## Rb3Ga13As10 in Pm-3
DFT (r2SCAN) results
volume: 24.2 Å³/atom

## Bi₂TeO₆ (012) surface in P2₁2₁2₁
DFT (r2SCAN) results
remark: perhaps lowered by a distortion
surface energy: 0.51 J/m2

## TaN2H2 in R-3m, (0001) surface
vdW-DF-cx results
surface energy: 0.24 J/m2

## (NH4)8(ClO4)(IO4)7 in C2
HSE06+D3 results
net moment: 0.00 μB/atom

## ZnAlAsS in R3m
DFT (r2SCAN) results
volume: 21.3 Å³/atom

## PbCu₄Au₃O₁₂ in Im3̄
hybrid DFT (HSE06) results
density: 9.93 g/cm³
energy above competing phases: 216 meV/atom

## NaLuPt₆Ag₂B₂ in R3m
DFT (r2SCAN) results
density: 13.82 g/cm³
energy above competing phases: 52 meV/atom
cohesive energy: 5.35 eV/atom
states at Fermi level: 0.19 per eV per atom

## Rb2Ba22Si8O39 in P4/m
DFT (r2SCAN) results
volume: 17.1 Å³/atom